DFT-r2SCAN predicts that the 193Ir nuclear gamma resonance (NGR) spectrum of W2RhIr intermetallic (space group Pmm2) has a quadrupole splitting ΔEQ of Ir of -0.93 mm/s, an iridium electric field gradient (Vzz) of -6.00 ×10²¹ V/m² and an electric field gradient asymmetry η at the iridium nucleus of 0.24.
DFT-r2SCAN gives potassium americium fluoride (K4AmF10) (space group C2/m) a hole effective mass at 2 degrees from the direction perpendicular to the ab plane of 22 mₑ.